Task: estimate the rSCAN result for Hf₃TiN (Pm3̄m).
Answer: formation energy -0.82 eV atom⁻¹

Task: estimate the MACE-MPA-0 (machine-learned potential) result for YSc2In3Te6 (C2/m).
Answer: formation energy -0.92 eV atom⁻¹

Q: What does rSCAN give for MoNi₃Al₂ (P4/mmm) (remark: doubtful: it includes the strain energy of another functional's geometry)?
A: The formation energy is -0.42 eV atom⁻¹.

Q: What does r2SCAN+D3(BJ) give for Al₂NP (Pmc2₁)?
A: The formation energy is -1.02 eV atom⁻¹.

Task: estimate the DFT-PBEsol result for BaEu₄Y (P4/mmm).
Answer: formation energy 0.04 eV atom⁻¹

Task: estimate the SCAN+rVV10 result for A15 Zr₃Au (remark: doubtful: it includes the strain energy of another functional's geometry).
Answer: formation energy -0.54 eV atom⁻¹

Task: estimate the PET-OMAD-S (machine-learned potential) result for Ag₂GaInS₄ (I4̄).
Answer: formation energy -0.48 eV atom⁻¹

Q: What does SCAN give for Ba₂TiSnSe₆ (Fm3̄m) (remark: doubtful: it includes the strain energy of another functional's geometry)?
A: The formation energy is -1.25 eV atom⁻¹.

Task: estimate the DFT-PBEsol result for TaPt₂ (Cmcm).
Answer: formation energy -0.76 eV atom⁻¹

Q: What does DFT-HSE06 give for Bi₃PS₂ (Immm)?
A: The formation energy is 0.01 eV atom⁻¹.

Q: What does SevenNet-l3i5 (machine-learned potential) give for Cs₆OTe₂ (Fm3̄m)?
A: The formation energy is -1.03 eV atom⁻¹.

Q: What does optPBE-vdW give for TaMnFeSn (F4̄3m)?
A: The formation energy is -0.09 eV atom⁻¹.